DFT results

| Compound | Case | Method | Remark | Result |
|---|---|---|---|---|
| 16-formula-unit anatase TiO₂ cell containing 2 Bi_Ti and 1 oxygen vacancy (V_O) | lowest arrangement found, stress-free, space group P-1, the ideal anatase cell's axes a ≤ b | PBEsol on r2SCAN+rVV10 geometries | not checked against measurements; the anatase cell is partly reconstructed | mean Z*_aa(Ti) 6.11 e; average Z*_bb(Ti) 6.15 e; ⟨Z*_cc⟩ of Ti 5.46 e; mean Z*_aa(Bi) 3.95 e; average Z*_bb(Bi) 5.51 e; ⟨Z*_cc⟩ of Bi 5.02 e |
| diamond cubic silicon | Cr–C complex (Crᵢ–C_Si), charge 0, spin 2, about Cs symmetry, nucleus: Si with 4 Si at 2.36 Å, 3.3 Å from the atom with the most spin | r2SCAN on HSE06 geometries | the isotropic part lacks core polarization | isotropic hyperfine constant a(²⁹Si) -8.38 MHz; anisotropic HF interaction constant b for ²⁹Si (defined by A∥ = a + 2b) 0.31 MHz |
| SiH₃Br on Si-terminated h-MoSi₂(10-11) | - | r2SCAN+rVV10//rev-vdW-DF2 | the same calculation in rev-vdW-DF2 missed its lab check on binding energies | Gibbs adsorption energy within the harmonic approximation at 200 °C and 10 Pa 0.73 eV; Gibbs adsorption energy within the harmonic approximation at 300 °C and 10 Pa 0.95 eV; Gibbs adsorption energy within the harmonic approximation at 400 °C and 10 Pa 1.16 eV |
| nitrogen incorporated in place of oxygen in an amorphous oxide of In, Ga and Zn in the atomic ratio 1:3:2 | at an O site originally bonded to Ga at 1.86 Å, Ga at 1.87 Å, Ga at 2.19 Å, In at 2.30 Å | HISS | a learned potential made the glass; not checked against measurements, and a related check on crystals missed; one site in one model; includes a lasting rearrangement of the glass | transition level ε(+1/-1) measured down from the CBM 1.56 eV; transition level ε(+1/-1) measured from the VBM 2.13 eV |
| InGaZnO₄ in a low-density amorphous state at 5.53 g/cm³ | O atom (bonded to 1 In, 1 Ga and 1 Zn; 2.62 Å from the defect) at an O vacancy holding two H (charge 0; as two H on metals; the missing O was bonded to 2 In, 1 Ga and 1 Zn; nearest metals Ga at 1.7 Å, Zn at 2.1 Å, In at 2.5 Å, In at 2.8 Å and Ga at 2.9 Å) | r2SCAN | such values missed their lab check; a learned potential made the glass | nuclear quadrupole coupling constant C_Q of ¹⁷O 4.81 MHz; η_Q 0.79 |
| *CH₂C(O)CHC → *CHC(O)CHC + *H over Mo(110) | - | harmonic transition-state theory on optB88-vdW//rev-vdW-DF2 | the same calculation in rev-vdW-DF2 missed its lab check on barriers | log10(k_f/s⁻¹) at 200 °C 4.9; log10(k_f/s⁻¹) at 300 °C 6.3; log10(k_f/s⁻¹) at 400 °C 7.3; log₁₀(k_−1/s⁻¹), reverse step, per site with θ = 1 for each reacting adsorbate, T = 300 °C 5.8 |
| a 3-layer stack of MoS2 in AbA CaC AcA stacking | sites lettered from the bottom, anions in capitals | rev-vdW-DF2 with spin-orbit coupling | not checked against measurements | fraction of the CBM probability density in layer 2 from the bottom 55 %; fraction of the CBM probability density in layer 3 from the bottom 27 % |
| β-Ga₂O₃:F (C2/m) with [F] = 1.6×10²¹ cm⁻³ (2.78% of the O sites) | periodic array of neutral dopants, site beside 3 Ga (1 of them tetrahedral), at the undoped r2SCAN lattice, site symmetry m, no spin-orbit coupling | LAK on r2SCAN geometries | the same calculation in HSE06 missed its lab check; another form is close in energy, and other methods may prefer it | optical mass for E ∥ a in the rigid-band model of the undoped crystal at matched electron density 0.498 m₀; optical (conductivity) effective mass of electrons in the b direction (undoped host, RBA, same carrier density) 0.478 m₀; c*-axis optical effective mass of the pure host with the Fermi level rigidly shifted to give the same electron density 0.475 m₀ |